## trigonal Cs2FeF6 (P-3m1), (11-20) facet, t_film = 9.1 Å
GGA-PBEsol results
highest spin moment of any atom: 3.299 μB

## monoclinic CuFe4NiO8 (C2/m)
mTASK results
highest spin moment of any atom: 4.326 μB

## monoclinic MgAg2MnO4 (P2/m)
revTPSS results
highest spin moment of any atom: 2.803 μB

## Lu2Si2O7 (C2/m), Ta substituting for Lu, 1 in 6
HSE results
remark: doubtful: two programs disagree under PBEsol
highest spin moment of any atom: 1.060 μB